Computed values

Within r2SCAN, Ga6Ge5 (R-3c) is found to have a lattice parameter along the a axis of 11.50 angstrom and a c lattice constant of 11.58 angstrom. Within r2SCAN, Al5Co4Ta (P4/mmm) is found to have a lattice parameter along the a axis of 2.827 angstrom, a c lattice constant of 15.38 angstrom, a density of 7.453 g/cm3, an average nearest-neighbor distance of 2.484 angstrom and a shortest interatomic contact of 2.443 angstrom. C substituting for N (site 5 of 6) in TaMo7N8 (Cm) (1 in 16) was studied in r2SCAN, where its lattice parameter along the a axis equals 10.05 angstrom, its b-axis length equals 5.748 angstrom, its c lattice constant equals 5.637 angstrom, its ⟨d_NN⟩ (dopant site, 6-fold coordination) equals 2.163 angstrom and its ΔV/V (per-atom volumes) equals 0.066 %. Sn replacing Ti (3-fold site) in Ti8C5 (R-3m) (1 in every 16 substituted) was studied in r2SCAN, where its lattice parameter along the a axis equals 6.141 angstrom, its c lattice constant equals 14.90 angstrom, its ⟨d_NN⟩ (dopant site, 3-fold coordination) equals 2.414 angstrom and its ΔV/V (per-atom volumes) equals 0.975 %. Within r2SCAN, AlZn2Cu (I4/mmm) is found to have a lattice parameter along the a axis of 3.761 angstrom, a c lattice constant of 7.732 angstrom, a density of 6.720 g/cm3, an average nearest-neighbor distance of 2.659 angstrom and a shortest interatomic contact of 2.659 angstrom. Within r2SCAN, Au replacing Cu in Cu2CaO4 (I4_1/a) (1 in every 8 substituted) is found to have a lattice parameter along the a axis of 5.754 angstrom, a c lattice constant of 9.523 angstrom, a ⟨d_NN⟩ (dopant site, 4-fold coordination) of 1.986 angstrom and a ΔV/V (per-atom volumes) of 2.335 %. Hf4C3O (Cmmm) was studied in r2SCAN, where its lattice parameter along the a axis equals 6.551 angstrom, its b-axis length equals 9.220 angstrom and its c lattice constant equals 3.261 angstrom. Within r2SCAN, AlCu3Ca4 (Pmm2) is found to have a lattice parameter along the a axis of 4.233 angstrom, a b-axis length of 4.343 angstrom and a c lattice constant of 10.82 angstrom.